r²SCAN+rVV10 gives a surface F atom (bonded to Al, and to Al of the adsorbate; 0.1 Å below the adsorbate-free surface's top heavy atom) beside intact adsorbed AlMe3 on AlN(0001), with three F for every four top Al atoms (coverage 1.00 per nm²) (remark: the slab has an unscreened polarization field; a bond of the surface opens) a F-Al bond distance of 1.76 Å and a F–Al bond length to the adsorbate of 1.79 Å.
optB86b-vdW on r²SCAN geometries predicts that iron substituting for molybdenum in MoSi₂ (I4/mmm) (chemical potentials bounded by the elemental phases or spontaneous vacancy formation, competing compounds not considered) (remark: not checked against measurements; may not be converged with the cell's size) has a Fe impurity formation energy in the Mo-rich limit, referenced to bulk Fe of 1.35 eV and a Fe impurity formation energy in the Si-rich limit, referenced to bulk Fe of -0.03 eV.
PBEsol predicts that a single Ni adatom on the Mo(100) surface (remark: the same calculation in r2SCAN+rVV10 missed its lab check on metal adatoms) has an atomic adsorption energy with respect to the isolated atom (negative means binding) of -5.663 eV.
HSE06 predicts that a defect pair of an oxygen interstitial and magnesium substituting for silicon in 4H-SiC (4H polytype, charge +1, spin 1/2, on the quasi-cubic site of Si, about C1 symmetry, nucleus: Si with 4 C at 1.86 to 1.88 Å, 1.86 Å from the atom with the most spin, the higher in isotropic coupling's size of 2 such) has a N↑ − N↓ in the atom's Voronoi cell of 0.001 electrons, an integrated s spin density inside the atomic PAW sphere of -0.003 electrons, a N_p↑ − N_p↓ in the atom's PAW sphere of -0.006 electrons and a d-projected spin magnetization within the atom's PAW sphere of 0.010 electrons.